- Cd-doped layered hexagonal ZnS (33.3% of cation sites, layers held flat), stress-free, Zn32Cd16S48 SQS supercell, one configuration: r2SCAN+rVV10 (remark: not checked against measurements) lattice constant a 4.082 Å, lattice constant c 5.801 Å
- Ta replacing W at the (114)[1-10] STGB in C11b WSi2, one segregated atom for every 0.82 nm² of boundary: DFT (PBEsol) (remark: not checked against measurements) Rice-Wang change in the work of separation per solute atom (negative if embrittling) (solute at its most stable site on either fracture surface) -0.04 eV
- a P vacancy near the interface of pseudomorphic In0.5Ga0.5P on GaAs(001), 0.7 Å into the In0.5Ga0.5P from interface 1, at a site bonded to 3 Ga + 1 In: r2SCAN meta-GGA (remark: one site in one model; shallow levels aren't counted) stable charge with the Fermi level at the VBM of GaAs 1 e, stable charge with the Fermi level at the CBM of GaAs -1 e
- ordered In0.25Al0.75P (space group P-43m), Sn substitutional on P, ordered alloy: HSE06 hybrid DFT (remark: not checked against measurements) zero phonon line (electron capture at charge 0) 1.34 eV, relaxation energy (electron capture at charge 0) 0.34 eV, mean phonon energy (electron capture at charge 0) 29 meV, lower bound on the Huang Rhys factor (electron capture at charge 0) 11.5, classical barrier to nonradiative capture (electron capture at charge 0) 0.74 eV, emission peak if radiative (electron capture at charge 0) 1.00 eV
- reaction Hf(CH3O)(MeCp)2(NH3)* → Hf(CH3O)(MeCp)2* + NH3* on Hf/N-terminated HfN(100): harmonic transition-state theory on RPBE//rev-vdW-DF2 log10 of the forward rate constant in s⁻¹ (200 °C) 5.7, log10 of the forward rate constant in s⁻¹ (300 °C) 6.9, log10 of the forward rate constant in s⁻¹ (400 °C) 7.7, log10 of the backward rate constant in s⁻¹ (300 °C, per site at unit coverages) -0.3
- zircon (ZrSiO4), Al substitutional on Si, charge +1, spin 1, about C2 symmetry, nucleus: O with 1 Si at 1.63 Å and 2 Zr at 2.14 to 2.28 Å, 2.81 Å from the atom with the most spin, mean of 2 alike: r2SCAN on HSE06 geometries (remark: a lower, rearranged state exists) quadrupole coupling eQVzz/h of ¹⁷O -2.25 MHz, net spin on the atom (in its Voronoi cell) 0.035 electrons
- amorphous Al2O3 on amorphous InGaZn4O7, Ga atom (bonded to 5 O at 1.88 to 2.02 Å; bonded to the added O; 0.3 Å into the amorphous InGaZn4O7 from the interface) at interstitial O (charge -2; 0.6 Å into the amorphous Al2O3 from the interface) in a stack: r2SCAN ΔSCF on HSE06 geometries (remark: atoms' shifts narrowly missed their lab check; one small model of the interface; includes a wider rearrangement of the stack) core-level Ga 2p binding-energy shift (relative to the mean line inside the amorphous InGaZn4O7 without the defect) -0.68 eV
- beta-trisilicon tetranitride, Hf substitutional on Si adjacent to a Hf substitutional on Si, ground-state structure at each charge state q: HSE06 hybrid DFT (remark: not checked against measurements) relaxation volume (charge 0) 23.5 Å³, slope of the formation energy with tensile biaxial strain in the (001) plane (charge 0) -439 meV/%, slope of the formation energy with tensile strain under uniaxial stress along [100] (charge 0, minimum over orientations) -173 meV/%, slope of the formation energy with tensile strain under uniaxial stress along [100] (charge 0, maximum over orientations) -69 meV/%